Computed values

Crystal, Space group, System, Method, Remark, Formation energy [eV]
RuAlLa, Imma, "neutral aluminum-on-ruthenium antisite defect (Al_Ru), under +2.25% of biaxial strain in the (001) plane (on the ordered crystal's own axes), 24-atom cell, from the pure elements", PBE, -, 0.56
A15 CoV3, -, "neutral vanadium-on-cobalt antisite defect, 32-atom cell, Co-rich", PBE, doubtful: it includes the strain energy of another functional's geometry, 1.32